Computed values

Compound  Space group  System  Method  Remark  Result
Al(acac)I2 adsorbed on Al/Cu-terminated θ-CuAl2(101)  -  acac: acetylacetonate  rev-vdW-DF2  some starts fell apart, so it may be short-lived  smallest bond length between C of the adsorbate and Cu of the surface 2.07 angstrom; smallest bond length between O of the adsorbate and Al of the surface 1.87 angstrom; longest intra-adsorbate C-C bond length 1.52 angstrom; largest Al-O bond length inside the adsorbate 1.86 angstrom; largest C-O bond length inside the adsorbate 1.51 angstrom; largest Al-I bond length inside the adsorbate 2.54 angstrom
amorphous In-Ga-Zn oxide (In:Ga:Zn = 1:3:6)  -  Zn atom (bonded to 4 O at 1.87 to 1.99 Å), defect-free, quenched sample 8  LAK on r²SCAN geometries  such values missed their lab check; a learned potential made the glass; the sign means little, as η is near 1  electric quadrupole interaction constant C_Q(⁶⁷Zn) 21.3 MHz
ScF3(100) (6-fold coordinated site)  -  reaction ScI* + 2 F* → Sc vacancy + ScF2I(g) at a top Sc atom (originally bonded to 6 F), A = 1.62 nm² per surface cell  ωB97M-V//r²SCAN+rVV10  not checked against measurements; includes a rearrangement of the surface; the vacancy's form may be peculiar to r2SCAN+rVV10  etch product desorption energy 4.82 eV
the aqueous conversion of [Ce(C2O4)(H2O)7]⁺ (capped square antiprismatic, doublet, ligand bound by 2 carboxyl O) to [Ce(C2O4)(H2O)6]⁺ (dodecahedral, doublet, ligand bound by 2 carboxyl O)  -  balanced by liquid water; ligand, in any protonation state: oxalate  ωB97M-V/SMD//B3LYP-D4 with no outer waters  not checked against measurements  standard ΔG at 25 °C -0.6 kJ mol⁻¹
amorphous InGaZnO4 with 6.9 OH per nm²  -  band of the O-H stretch of OH bonded to two Zn (one mode per cell) at the reacting site before the step O-H* + AlMe3 → O-AlMe2* + CH4, 1.2 nm² cell  rev-vdW-DF2  such values missed their lab check in r2SCAN+rVV10; one small patch, and a learned potential made the glass  harmonic vibrational frequency 3507 1/cm
(0001) surface of β-Si3N4 with NH2 and NH coverages of 6.0 and 6.0 nm⁻²  -  O atom (in a molecule with no bond to the surface; bonded to C and Hf; O-C 1.42 Å, O-Hf 1.91 Å) of intact adsorbed Hf(OtBu)4, 0.67 nm⁻² coverage  PBEsol ΔSCF on r²SCAN+rVV10 geometries  not checked against measurements  core-level O 1s binding-energy shift (relative to O bonded to C and Hf in gaseous Hf(OtBu)4) -0.12 eV
an extra N atom in amorphous W36Si14N50  -  in one cell, at the most stable site, with nearby atoms Si 1.69, W 1.87, W 2.17 Å away, without zero-point energy  PBEsol on rescaled r²SCAN geometries  not checked against measurements; a learned potential made the glass  energy change per atom on dissolving from N2 gas into the most stable site -1.38 eV
clean Si(001)-2×1 with a lateral cell of four dimers  -  neutral N atom on Si's site, lateral cell area of 1.18 nm²  RPBE//r²SCAN+rVV10  r2SCAN+rVV10 missed its lab check; includes a rearrangement of the surface  surface-layer segregation energy, referenced to the ninth layer, negative if favourable -2.14 eV; energy change on moving the atom from the ninth to the third layer, between dimer rows 0.06 eV; ΔE(9→3) under a dimer row, negative when favorable -1.45 eV; energy change on moving the atom from the ninth to the fourth layer, between dimer rows -0.11 eV; E(layer 4, under a dimer row) − E(layer 9) -1.50 eV; segregation energy from layer 9 to layer 6, negative if favorable -0.09 eV
α-cristobalite SiO2(101) with 4.9 single silanols per nm²  -  band of the O-H stretch of hydrogen-bonded OH bonded to Hf and Si (one mode per cell) at the reacting site after the step O-HfCl3* + H2O2 → O-HfCl2(OOH)* + HCl (earlier: HfCl4 binds at O-H and loses Cl as HCl), 1.6 nm² cell  rev-vdW-DF2  not checked against measurements; the product may have lower forms  infrared intensity per cell for polarization perpendicular to the surface 4.4 km/mol
amorphous gallium zinc oxide with an atomic Ga:Zn ratio of 1:2  -  11 O atoms (those within 4 Å of the defect) at an O vacancy (charge 0; the missing O was bonded to 1 Ga and 3 Zn; nearest metals Zn at 1.4 Å, Ga at 1.7 Å, Zn at 1.9 Å, Zn at 2.4 Å and Zn at 3.4 Å)  r2SCAN  not checked against measurements; a learned potential made the glass  mean O 1s binding energy shift in the initial-state approximation, relative to the same atoms without the defect 0.08 eV
chd adsorbed on Ir(111) precovered with 1.9 (Cp) per nm²  -  1.61 nm² cell, chd: 1,3-cyclohexadiene  optB88-vdW//rev-vdW-DF2  the same calculation in rev-vdW-DF2 missed its lab check on clean surfaces; the layer has a lower arrangement that the search missed; the clean surface's cell may differ in width  adsorption energy relative to that on the clean surface (positive = destabilized) 0.32 eV
adsorbed nickel cluster of 6 atoms on clean RuO2(110)  -  lowest-energy structure found, unreacted with the surface  r²SCAN+rVV10  this method missed its lab check; rests on an intact structure that is metastable against reacting with the surface; the slab's magnetism may be an artefact  E_b = [n E_adatom/slab − E_cluster/slab − (n − 1) E_slab]/n 0.67 eV; E_detach (one atom to an isolated adatom) 0.80 eV; energy per atom relative to the bulk metal 0.81 eV; E_b = (E_slab + n E_atom − E_cluster/slab)/n 4.04 eV; ΔE of fission into supported clusters of size 4 and 2 0.89 eV; ΔE of fission into supported clusters of size 3 and 3 0.75 eV
bare GaN(10-10)  -  C atom (bonded to H and 2 C, and to Ga of the surface) of intact adsorbed acetylacetone (enol), coverage 1.01 per nm²  HSE06 ΔSCF on r²SCAN+rVV10 geometries  its lab check passed, but had no case like this; at best metastable, as a reacted form is lower  C 1s BE (vs. E_vac of the adsorbate-free surface, one-point calibration to experiment) 289.25 eV
hydroxylated monoclinic HfO2 (-111) facet with 2.3 terminal OH and 2.3 μ-OH groups per nm²  -  C atom (in C4H10Ga; bonded to 3 H and C; 2.0 Å above the adsorbate-free surface's top heavy atom) of the adsorbed product of the step O-H* + GaEt3 → O-GaEt2* + C2H6, 0.76 nm⁻² coverage  r²SCAN+rVV10  the product may have lower forms  d_C-H 1.09 angstrom; C-C bond distance 1.53 angstrom
CH3 adsorbed on Al-terminated γ-TiAl(110) precovered with 4.4 N(CH3)2 per nm²  -  lateral cell area: 1.37 nm²  rev-vdW-DF2  this method missed its lab check on clean surfaces  adsorption energy ΔE_ads (exothermic negative) -1.71 eV; adsorption energy relative to that on the clean surface (positive = destabilized) 0.16 eV
amorphous 2:1:3 indium-gallium-zinc oxide  -  O atom (bonded to 1 In, 1 Ga and 2 Zn; 2.90 Å from the defect) at interstitial H (charge -1; as H on metal; nearest metals Zn at 1.7 Å, In at 1.9 Å, Zn at 2.9 Å, Zn at 3.4 Å and Ga at 3.5 Å)  r2SCAN  not checked against measurements; a learned potential made the glass; usually not the lowest form at this charge; includes a lasting rearrangement of the glass; without the cell's charged background, about 0.2 eV higher per unit of positive charge; with the core hole its sign may differ  initial-state ΔBE(O 1s) vs. the O mean in the defect-free film 0.72 eV; ΔE_B(O 1s, initial state) with respect to the same site in the defect-free cell 0.09 eV
H-terminated Ge(111) with one H per top-layer Ge atom  -  etch step (*Ge)GeH2F + H(g) → *Ge• + GeH3F(g) (H• breaking the last Ge-Ge back bond), A = 1.25 nm² per surface cell  HSE06-D3(BJ)//r²SCAN+rVV10 with a CCSD(T) cluster correction  this method missed its lab check on barriers; semilocal DFT tends to lower or remove radicals' barriers  activation energy from the adsorbed state 0.30 eV; saddle-point energy relative to the separated reactants 0.30 eV; barrier for the reverse step, starting from the adsorbed products 1.47 eV; overall barrier including desorption (largest rise from any state to a later one) 0.30 eV
aqueous cleavage of the Si-O bond of SiF-O at a bridgehead of the cage Si(OSiH2O)3SiH (a cluster model of SiO2) by F⁻  -  3 additional explicit H₂O, etchant at 1 mol L⁻¹, associative reaction path  r²SCAN-D4/SMD//B3LYP-D4  this method missed its lab check  effective activation Gibbs energy at 25 °C (maximum rise above the lowest preceding minimum, reactants included) 45.2 kJ mol⁻¹; lg(k/s⁻¹) per bond from Eyring theory at 25 °C and c(etchant) = 1 mol/L 4.9
amorphous 1:2:1 indium-gallium-zinc oxide  -  O atom (bonded to 1 In, 2 Ga and 1 Zn at 1.86 to 2.23 Å), no defects, quench #5  LAK on r²SCAN geometries  such values missed their lab check; a learned potential made the glass  nuclear quadrupole coupling constant C_Q of ¹⁷O 4.26 MHz
amorphous 5:1:6 indium-gallium-zinc oxide  -  In atom (neighbours O at 2.17, 2.18, 2.19, 2.21 and 2.31 Å; nearest metal Ga at 2.91 Å; 2.02 Å from the defect) at an O vacancy holding one H (charge 0; as H on metal; the missing O was bonded to 1 In, 1 Ga and 2 Zn; nearest metals Ga at 1.6 Å, In at 2.0 Å, Zn at 2.6 Å, Zn at 2.7 Å and Zn at 2.7 Å)  LAK on r²SCAN geometries  a learned potential made the glass; it may ionize in a larger cell; this form is never the stable one in HSE06  s-orbital spin population in the atom's PAW sphere 0.057 electrons; p-projected spin density integrated over the atomic PAW sphere 0.050 electrons; l = 2 spin population in the atom's PAW augmentation sphere 0.010 electrons
Si2N2O  Cmc21  B on Si's site next to N on O's site, charge 0, spin 1, about C1 symmetry, nucleus: N with 1 B at 1.55 Å and 2 Si at 1.72 to 1.73 Å, 2.53 Å from the atom with the most spin  HSE06  -  p-projected spin magnetization within the atom's PAW sphere 0.044 electrons
hydroxylated α-Al2O3(0001), with 15.3 bridging OH per nm²  -  O atom (in C6H14O3V; bonded to V; accepting an H bond from O) of the adsorbed product of the step O-H* + VO(OiPr)3 → O-VO(OiPr)2* + iPrOH, coverage 0.73 per nm²  r²SCAN+rVV10  the product may have lower forms  d_O-V 1.60 angstrom; hydrogen-bond distance to the H of the donor O–H group 1.94 angstrom; height h above the top non-H atom of the adsorbate-free slab 2.5 angstrom
near-interface Ge vacancy in HfO2/Ge(001)  -  in Ge, 4.7 Å from interface 1 (upper Ge(001) face in contact with HfO2), site coordinated by 4 Ge  HISS  one site in one model; shallow levels aren't counted  preferred charge state for a Fermi level at the Ge valence-band edge 1 e; equilibrium defect charge for the Fermi level at E_C of Ge -2 e
interstitial O in amorphous Ga2O3  -  mean over sites  HSE06 (relaxed in HSE06) + transition-state theory with r²SCAN prefactors  a learned potential made the glass; not checked against measurements; a lower hop is often missed  log10(rate/s⁻¹) of the lowest-barrier onward hop of the spare oxide ion, q = -2, T = 100 °C 0.0; log10(rate/s⁻¹) of the lowest-barrier onward hop of the spare oxide ion, q = -2, T = 250 °C 3.8; log10(rate/s⁻¹) of the lowest-barrier onward hop of the spare oxide ion, q = -2, T = 400 °C 5.9
4H-carborundum  -  Ir in an interstitial position, 4H polytype, charge +2, spin 1/2, about Cs symmetry, nucleus: Ir with 6 C at 2.17 to 2.36 Å and 5 Si at 2.18 to 2.63 Å, part of the defect and with the most spin  r²SCAN on HSE06 geometries  this charge is never the stable one; sensitive to the k-mesh  net spin within the atom's Voronoi cell 0.437 electrons
bare Au(111) surface  -  ordered monolayer of the carboxylic acid C11H5F17O2 (R-COOH → RCOO* + ½ H2, R = 1H,1H,2H,2H-perfluorodecyl)  rev-vdW-DF2  not checked against measurements; without the herringbone reconstruction; a small difference, which magnifies errors  reaction energy ΔE_r per molecule inserted into the monolayer (from 2.29 to 2.75 molecules/nm², negative if downhill) -0.2 eV; reaction energy ΔE_r per molecule inserted into the monolayer (from 2.75 to 3.43 molecules/nm², negative if downhill) -0.7 eV
amorphous gallium zinc oxide with an atomic Ga:Zn ratio of 1:5  -  O atom (bonded to 5 Zn at 1.94 to 2.26 Å), no defects, quench #7  LAK on r²SCAN geometries  such values missed their lab check; a learned potential made the glass  nuclear quadrupole coupling constant C_Q of ¹⁷O 2.27 MHz
amorphous Ga-Zn oxide (Ga:Zn = 1:1)  -  O atom (bonded to 2 Ga and 1 Zn; 3.83 Å from the defect) at interstitial H (charge -1; as a hydroxyl; nearest metals Zn at 2.4 Å, Ga at 2.5 Å, Ga at 2.6 Å, Zn at 2.6 Å and Ga at 2.9 Å)  HSE06 on r²SCAN geometries  such values missed their lab check; a learned potential made the glass; metals trap two of the electrons  nuclear quadrupole coupling constant C_Q of ¹⁷O 5.90 MHz
OsAl  Pm-3m  Zr on Al's site  optB86b-vdW on r²SCAN geometries  not checked against measurements  dissolution energy of Zr with elemental bulk Zr and Al as reference states -0.18 eV
HfO2 with an interfacial layer of SiO2 on Si0.5Ge0.5(001) strained to match silicon  -  Si atom (bonded to 1 P at 2.29 Å and 3 Si at 2.35 to 2.40 Å; bonded to the added P; 1.8 Å into the Si0.5Ge0.5 from the Si0.5Ge0.5/SiO2 interface at the channel's upper face) at a Si dangling bond (backed by one Ge, one O and one Si) with P in place of the Si (charge 0; 0.5 Å into the Si0.5Ge0.5 from the Si0.5Ge0.5/SiO2 interface at the channel's upper face) in a stack  HSE06 ΔSCF  atoms' shifts narrowly missed their lab check; one small model of the interface; the alloy is an ordered stand-in; the frozen core made Si's shifts 12% too large in test molecules  Si 2p CLS vs. the same atom with the defect absent 0.26 eV
a shorted capacitor of polar (Pca21) ZrO2 (111) between Ag(111) electrodes  -  6 cation planes thick, fcc Ag strained to fit the film, abrupt single-domain model, polarization counted from cubic fluorite, planes counted from the interface that the polarization points away from  r²SCAN+rVV10  not checked against measurements; the electrode is strained by up to 6.2%  plane-resolved DOS at E = E_F in cation plane no. 1 0.018 per eV per cation; plane-resolved DOS at E = E_F in cation plane no. 2 0.0010 per eV per cation; plane-resolved DOS at E = E_F in cation plane no. 3 7.5e-05 per eV per cation; plane-resolved DOS at E = E_F in cation plane no. 4 0.00016 per eV per cation; plane-resolved DOS at E = E_F in cation plane no. 5 0.0032 per eV per cation; plane-resolved DOS at E = E_F in cation plane no. 6 0.057 per eV per cation
solid Zn(tmeda)(C8H4F3O2S)2 (C8H4F3O2S has SMILES O=C(C=C([O-])C(F)(F)F)c1cccs1)  -  molecular crystal, sp. gr. P21/c, Z(primitive) = 4  rev-vdW-DF2  this method missed its lab check on differences between like compounds; melting and decomposition are ignored; this method overstates metal-organics' vapor pressures, on average over tenfold; a very soft mode may overstate the entropy and pressure; this functional's sublimation energies depend on the pseudopotentials  log10 of the vapor pressure in Pa at 150 °C 0.5